Calculated properties

## 2H-tantalum disulfide, +3% biaxial strain in the (0001) plane, other dimensions held
rev-vdW-DF2 results
near-Fermi-level density of states (DOS, window half-width ≈ 0.2 eV): 0.884 states/eV per atom
total energy per atom referenced to zero strain: 28.29 meV/atom
avg. in-plane stress (+ = tension): 7.497 GPa

## BaIrO6Rh (P312, no. 149), -0.5% uniaxial strain along [0001]
LAK results
near-Fermi-level density of states (DOS, window half-width ≈ 0.2 eV): 0.374 states/eV per atom

## dinickel germanide (P6_3/mmc, no. 194)
HSE06 results
near-Fermi-level density of states (DOS, window half-width ≈ 0.2 eV): 0.415 states/eV per atom

## Mo8W (I4/mmm, no. 139), +3.6% biaxial strain in the (100) plane
r2SCAN+SOC results
near-Fermi-level density of states (DOS, window half-width ≈ 0.2 eV): 0.581 states/eV per atom

## AlGaPt2Zr2 (P-6m2, no. 187)
LAK results
near-Fermi-level density of states (DOS, window half-width ≈ 0.2 eV): 0.569 states/eV per atom

## AgAlMo2Ru4 (R-3m, no. 166), -1.2% uniaxial strain along [0001]
r²SCAN results
near-Fermi-level density of states (DOS, window half-width ≈ 0.2 eV): 0.308 states/eV per atom
total energy per atom referenced to zero strain: 2.033 meV/atom
stress along the uniaxial loading direction (positive for tension): -3.817 GPa

## Y3CuSi2Al3 (P-62m), on the lattice of Y3CuGa2Al3
HSE06 results
near-Fermi-level density of states (DOS, window half-width ≈ 0.2 eV): 0.389 states/eV per atom

## Ag2B (Pnnm, no. 58)
HSE06 results
remark: doubtful: it relaxed to a cell whose proportions differ from the given one's by over 8%
near-Fermi-level density of states (DOS, window half-width ≈ 0.2 eV): 0.307 states/eV per atom

## zeta′-Au5Sn, +0.75% uniaxial strain along [0001]
WC results
near-Fermi-level density of states (DOS, window half-width ≈ 0.2 eV): 0.279 states/eV per atom

## Ag9Au (P4/mmm, no. 123)
HSE06 results
remark: doubtful
near-Fermi-level density of states (DOS, window half-width ≈ 0.2 eV): 0.243 states/eV per atom

## In5Sr (F-43m, no. 216)
r²SCAN results
remark: doubtful
near-Fermi-level density of states (DOS, window half-width ≈ 0.2 eV): 0.471 states/eV per atom

## Al2LaSi2 (P-3m1, no. 164), +2% biaxial strain in the (0001) plane
PBEsol+D3 results
near-Fermi-level density of states (DOS, window half-width ≈ 0.2 eV): 0.377 states/eV per atom
total energy per atom referenced to zero strain: 6.277 meV/atom
avg. in-plane stress (+ = tension): 2.357 GPa